Calculated properties

crystal  case  method  remark  ²H quadrupole coupling C_Q (eQV_zz/h) [MHz]  η (EFG)
low-density amorphous structure of InGaZnO4 at 5.53 grams per cubic centimetre  H atom (of a hydroxyl; nearest O at 0.981 and 1.74 Å; its O has Zn at 1.97 Å (which has 4 O), In at 2.19 Å (5 O), In at 2.43 Å (4 O)) at interstitial H (charge -1; as a hydroxyl; nearest metals Zn at 2.4 Å, In at 2.5 Å, In at 2.5 Å, In at 2.6 Å and Ga at 2.9 Å)  LAK on r2SCAN geometries  such values missed their lab check, which had only other elements; a learned potential made the glass; it may ionize in a larger cell; metals trap two of the electrons, and in HSE06 such forms are almost never as stable as charge +1  0.240  0.09